vdW-DF-cx predicts that the (001) surface of La3InSn3 in C2/m (14.7 Å film) has a workfunction of 2.62 eV. r2SCAN+SOC predicts that a (010)-oriented surface of orthorhombic HfPdSb in Pnma (10.9 Å film) has a workfunction of 4.20 eV. MS-B86bl gives a (0001)-oriented surface of rhombohedral Co4Cu in R-3m (10.1 Å film) a workfunction of 4.98 eV. DFT-PBEsol gives a (110)-oriented surface of cubic ScPdNiGa in F-43m (4.3 Å film) a workfunction of 3.66 eV. hybrid DFT (HSE06) predicts that a (110)-oriented surface of cubic RhPdZnGa in F-43m (4.2 Å film) has a workfunction of 4.58 eV. BEEF-vdW predicts that the (110) surface of In2SbSe in P4/mmm (5.9 Å film) (remark: doubtful) has a workfunction of 4.89 eV. r2SCAN+rVV10 predicts that a (11-20)-oriented surface of rhombohedral LiReO3 in R3c (5.1 Å film) has a workfunction of 3.94 eV. mBEEF gives a (0001)-oriented surface of trigonal Rh7Pt2 in P-31m (19.8 Å film) a workfunction of 5.18 eV.